crystal  space group  system  functional  remark  strain energy (at 1% tensile strain) [meV/atom]  strain energy (at 2.5% tensile strain) [meV/atom]  strain energy (at 5% tensile strain) [meV/atom]  strain energy (at 7.5% tensile strain) [meV/atom]  strain energy (at 8.8% tensile strain) [meV/atom]  strain energy (at 10% tensile strain) [meV/atom]
aluminum nitride  P63mc  ordered alloy formed by replacing 1 out of every 8 N atoms with Si, hexagonal wurtzite, P3m1-symmetric Al8N7Si cell with no net charge, stretched along [0001], free of lateral and shear stress  r2SCAN  run without spin, though a magnetic state lies lower at the highest stress  1.1  6.7  26.3  57.5  76.8  98.0